Calculated properties

Crystal & Space group & System & measured & Theory & Result \\
\hline
Ru3Cu & P-6m2 & - & - & DFT (r2SCAN) & average DOS within approximately ±0.2 eV of the Fermi level 0.697 states/eV per atom; mean Fermi velocity ⟨v$_F$⟩ 5.348 10⁵ m/s \\
cubic trilithium antimonide & - & -2.4% isotropic strain within the (111) plane & unstrained Li3Sb (β, Fm-3m): band gap 1.25 eV & B3LYP & calculated electronic band gap 1.67 eV \\
CsCl-type titanium monoaluminide & - & - & TiAl (P4/mmm): formation enthalpy -72.4 kJ/mol (from fcc Al and alpha-Ti) & DFT (r2SCAN) & formation energy -0.31 eV atom⁻¹ \\
Ag$_2$Cu$_2$IP & P4mm & - & - & DFT (LDA) & volumetric mass density 7.232 g/cm3; mean nearest-neighbor separation 2.442 Å; unit cell dimension a 3.952 Å; c-axis lattice parameter 7.361 Å; average distance from the I site to its first coordination shell 2.698 Å \\
MgZnO2 & Pmn21 & -1% uniaxial strain along [010] & - & MACE-MPA-0 (machine-learned potential) & frequency of the lowest Γ-point optical mode (negative values denote imaginary frequencies) 108.1 1/cm \\
Hf$_4$S$_4$SeTe$_3$ & R3m & - & - & PET-MAD-S 1.6 (machine-learned potential) & bulk modulus B 40 GPa \\
orthorhombic germanium(II) sulfide & Pnma & uniaxial [001] strain of +1% & - & DFT (LDA) & effective mass of electrons 0.19 mₑ \\
Cs$_2$H$_6$InTi & Fm$\bar{3}$m & - & - & DFT (PBEsol) & average DOS within approximately ±0.2 eV of the Fermi level 0.638 states/eV per atom; degree of spin polarisation around E$_F$ 99.99 %; largest atomic spin magnetic moment 0.754 μ_B \\
Hf$_7$Sr & Pmm2 & +0.75% isotropic strain within the (001) plane & - & DFT (PBEsol) & maximum distance from Hf to its first-shell neighbors 3.353 Å; lattice strain perpendicular to the (001) planes -0.543 % \\
AlCMnV & P3m1 & ordered, space group P3m1, 33% unlike pairs & - & DFT (r2SCAN) & total magnetic moment per atom 0.70 μB per atom \\
Sb & - & sheet, -1% biaxial strain in its plane & - & DFT (PBEsol) & mean nearest-neighbor separation 2.819 Å; thickness between the outermost atoms 2.797 Å; minimum distance from Sb to its nearest neighbors 2.819 Å; maximum distance from Sb to its first-shell neighbors 2.905 Å \\
zirconium(IV) telluride & P$\bar{3}$m1 & - & - & rev-vdW-DF2 & cell volume per atom 29.9 Å³/atom \\